| Compound | System | Method | Mass-weighted structural difference ΔQ = (Σ m$_i$ ΔR_i²)^½ between charge states +1 and 0 [amu^½ Å] | ΔR$_{max}$ between charge states +1 and 0 [angstrom] |
|---|---|---|---|---|
| zinc-blende BAs | Sb$_{B}$, total magnetic moment 1 μB for q = +1 and 0 μB for q = 0 | HISS | 5.30 | 0.47 |